Computed values

Formula  Space group  Theory  Gain of a spin spiral over the lowest collinear order, by the generalised Bloch theorem [meV per magnetic atom]
NiVF$_{6}$  R-3  LDA+U, by the generalised Bloch theorem  0.0